DFT results

compound, system, functional, remark, result
interfacial Br in the Cu(111)/Si₃N₄(0001) coincidence interface (beta polymorph of Si₃N₄), "one solute per 0.50 nm² of interface, lattice-matched at 9:1 surface cells with a 0° twist, mismatch strain of -0.3% and -0.3% taken up by Si₃N₄", RPBE, "the same calculation in r2SCAN missed its lab check; an idealized interface, with no sites tried inside the Si3N4; the conductor would break within itself first; the fracture surfaces are metastable", "Δ(2γ_int) per solute atom in the Rice-Wang model, solute on the Cu fracture surface (negative = embrittling) -2.79 eV"
F at the symmetric [1-210] tilt grain boundary with (10-13) boundary plane in hcp Ru, area per solute atom of 0.67 nm², r2SCAN, only its sign was checked against measurements; the host has moments that may be an artifact, "Rice-Wang ΔW_sep per solute, most favorable free-surface site on either side of the fracture (< 0 embrittling) -3.94 eV; areal change in separation energy caused by the solute, for the most favorable site on either fracture surface -0.95 J/m²"